Computed values

When the 10 non-hydroxyl O atoms (those within 4 Å of the defect) at interstitial H (charge +1; as a hydroxyl; nearest metals In at 2.5 Å, Ga at 2.5 Å, Zn at 2.5 Å, In at 2.5 Å and In at 3.0 Å) in amorphous form of InGaZnO4 is calculated with r²SCAN (remark: not checked against measurements; a learned potential made the glass; without the cell's charged background, about 0.2 eV higher per unit of positive charge), the mean O 1s ΔBE (initial state, same atoms, defective minus defect-free) is 0.23 eV.